Calculated properties

r2SCAN with semicore states predicts that an O atom (bonded to 1 In and 3 Zn at 2.00 to 2.05 Å) in amorphous In-Ga-Zn oxide (In:Ga:Zn = 1:1:4) (defect-free, quenched sample 5) (remark: such values missed their lab check; a learned potential made the glass; the sign means little, as η is near 1) has a quadrupole coupling C_Q of ¹⁷O of -3.16 MHz.

ωB97M-V//r2SCAN+rVV10 with a CCSD(T) cluster correction gives the etch step (*N)2(*NH)SiF + HF(g) + HF(g) → (*N)2SiF2···*NH2 + HF(g) (HF adding across the Si-N back bond (to *NH), with a second HF as the proton's relay) on β-Si3N4(0001) with 6.0 NH2 and 6.0 NH per nm² (1.50 nm² cell) (remark: not checked against measurements; a proton is already shared or passed in the adsorbed state) a co-adsorption energy of both molecules before reaction (negative if bound) of -1.36 eV.

DFT-PBEsol gives W in place of Co at the Σ = 5 (310) symmetric tilt grain boundary (tilt axis [001]) in fluorite CoSi2 (solute coverage of one atom per 0.89 nm²) (remark: not checked against measurements; a lower, rearranged form isn't counted; the fracture surfaces are metastable) a Rice-Wang change in the work of separation per solute atom (negative if embrittling) (solute at its most stable site on either fracture surface) of -0.55 eV.

DFT (LDA) gives P42/nmc-phase HfO2 whose cation sites are 6.25% Mg and whose O sites are 3.12% vacant, the vacancies compensating the dopant (epitaxially strained to the (111) plane of the polar phase at -2% biaxial strain, in its own lowest-energy orientation, single Hf30Mg2O62 SQS) (remark: the same calculation in r2SCAN+rVV10 missed its lab check; the tetragonal cell is distorted, and is tetragonal only on average) an energy relative to the polar Pca21 film of -0.8 meV per formula unit.